Computed values

DFT-HSE06 predicts that a Nb2S5(010) slab [Pmmn] (7.5 Å film) (remark: doubtful: the step to a band edge, which was taken from another method's bands, may not hold here) has a theoretical minimum direct band gap of 1.320 eV.